Formula  Functional  Remark  Result
MoSe2(0001) (P63/mmc) covered by PdSe(001) (P42/mbc)  r2SCAN+rVV10  -  work of separation (WoS) 0.511 J m⁻²; shortest interatomic distance across the interface 2.49 Å; interfacial dipole shift 0.577 eV
CaHfO3/KNbO3 interface, (001) orientation, at the in-plane lattice constant of KNbO3  a dielectric-dependent hybrid + SOC  -  valence-band edge of CaHfO3 above that of KNbO3 -0.471 eV; calculated bandgap of CaHfO3 6.68 eV; calculated bandgap of KNbO3 2.89 eV
HfSe2 on Mo0.75W0.25S2  r2SCAN+rVV10 with HSE06 band edges  this method failed a lab check: barrier for holes  valence-band edge of Mo0.75W0.25S2 above that of HfSe2 -0.267 eV
LuMg(100) (Pm-3m) contact to LaBO3(100) (Pnma), coincidence cell 2  r2SCAN+rVV10 with HSE06 band edges  this method failed a lab check: a barrier's change between two metals on one substrate  φBn 1.63 eV; φBp 5.11 eV